Simulation summary

When P4N3Cl11 in R3, rhombohedral is calculated with vdW-DF2, the theoretical widest gap near the Fermi level is 2.755 eV and the theoretical gap between filled and empty levels is 2.755 eV.